Computed values

Tl2CuAgS2 (P-4m2) by WC (remark: doubtful: it includes the strain energy of another functional's geometry) => enthalpy of mixing ΔH$_{mix}$ from the P4/nmm end members TlCuS and TlAgS 42.43 meV per atom